DFT results

An O atom (bonded to 1 In, 1 Ga and 1 Zn; to 1 In, 1 Ga and 2 Zn without the defect; 2.98 Å from the defect) at an O vacancy (charge +2; the missing O was bonded to 2 In and 1 Ga; nearest metals In at 2.4 Å, In at 2.5 Å, Ga at 2.9 Å, Ga at 3.0 Å and Zn at 3.1 Å) in a-InGaZnO4 at a low density of 5.53 g/cm³ was studied in LAK on r2SCAN geometries (remark: such values missed their lab check; a learned potential made the glass), where its nuclear quadrupole coupling constant C_Q of ¹⁷O equals 5.04 MHz.

An O atom (bonded to 2 In and 2 Zn; 3.29 Å from the defect) at interstitial H (charge -1; as a hydroxyl; nearest metals Zn at 2.4 Å, Zn at 2.5 Å, Zn at 2.6 Å, Zn at 2.6 Å and Zn at 2.7 Å) in indium zinc oxide (amorphous, 1 In per 3 Zn) was studied in LAK on r2SCAN geometries (remark: such values missed their lab check; a learned potential made the glass; it may ionize in a larger cell; metals trap two of the electrons, and in HSE06 such forms are almost never as stable as charge +1), where its nuclear quadrupole coupling constant C_Q of ¹⁷O equals -2.45 MHz.

Within LAK on r2SCAN geometries, an O atom (bonded to 2 In, 1 Ga and 1 Zn; 4.00 Å from the defect) at interstitial H (charge -1; as H on metal; nearest metals Ga at 1.8 Å, In at 2.0 Å, Zn at 2.4 Å, In at 2.5 Å and Ga at 2.8 Å) in In-Ga-Zn oxide (amorphous, 3:2:1 metal atomic ratio) (remark: such values missed their lab check; a learned potential made the glass; usually not the lowest form at this charge; includes a lasting rearrangement of the glass) is found to have a nuclear quadrupole coupling constant C_Q of ¹⁷O of 1.93 MHz.

Within DFT-r2SCAN, an O atom (bonded to 2 In and 1 Ga; 3.01 Å from the defect) at an O vacancy (charge 0; the missing O was bonded to 1 In and 2 Ga; nearest metals Ga at 1.5 Å, In at 1.9 Å, Ga at 2.4 Å, Ga at 2.7 Å and Ga at 3.5 Å) in indium gallium oxide (amorphous, 3 In per 1 Ga) (remark: such values missed their lab check; a learned potential made the glass) is found to have a nuclear quadrupole coupling constant C_Q of ¹⁷O of 4.76 MHz and an EFG asymmetry parameter η of 0.57.

An O atom (bonded to 2 In and 1 Ga at 1.83 to 2.22 Å) in In-Ga-Zn oxide (amorphous, 2:2:1 metal atomic ratio) (pristine, quenched model 3) was studied in LAK on r2SCAN geometries (remark: such values missed their lab check; a learned potential made the glass), where its nuclear quadrupole coupling constant C_Q of ¹⁷O equals 3.61 MHz.

An O atom (bonded to 1 In, 1 Ga and 1 Zn; 2.92 Å from the defect) at interstitial H (charge +1; as a hydroxyl; nearest metals In at 2.6 Å, Ga at 2.6 Å, In at 2.6 Å, Ga at 2.6 Å and In at 2.9 Å) in amorphous In-Ga-Zn oxide (In:Ga:Zn = 2:1:1) was studied in LAK on r2SCAN geometries (remark: such values missed their lab check; a learned potential made the glass; includes a lasting rearrangement of the glass), where its nuclear quadrupole coupling constant C_Q of ¹⁷O equals 5.64 MHz.

An O atom (of a hydroxyl; neighbours Ga at 1.98 Å (which has 5 O), Ga at 2.04 Å (5 O), In at 2.44 Å (5 O); H at 1.001 Å; 1.0 Å from the defect) at interstitial H (charge -1; as a hydroxyl; nearest metals Ga at 2.4 Å, Ga at 2.5 Å, Ga at 2.5 Å, Ga at 2.8 Å and In at 2.9 Å) in indium gallium oxide (amorphous, 1 In per 1 Ga) was studied in HSE06 on r2SCAN geometries (remark: such values missed their lab check; a learned potential made the glass; it may ionize in a larger cell; metals trap two of the electrons, and in HSE06 such forms are almost never as stable as charge +1; includes a lasting rearrangement of the glass), where its nuclear quadrupole coupling constant C_Q of ¹⁷O equals -4.05 MHz and its EFG asymmetry parameter η equals 0.12.

Within DFT-r2SCAN, an O atom (bonded to 1 In, 1 Ga and 1 Zn; to 2 In and 2 Zn without the defect; 3.49 Å from the defect) at interstitial H (charge -1; as a hydroxyl; nearest metals Zn at 2.5 Å, Ga at 2.5 Å, Zn at 2.5 Å, In at 2.6 Å and In at 2.8 Å) in amorphous In-Ga-Zn oxide (In:Ga:Zn = 3:1:1) (remark: such values missed their lab check; a learned potential made the glass; it may ionize in a larger cell; metals trap two of the electrons, and in HSE06 such forms are almost never as stable as charge +1; includes a lasting rearrangement of the glass) is found to have a nuclear quadrupole coupling constant C_Q of ¹⁷O of 4.51 MHz and an EFG asymmetry parameter η of 0.62.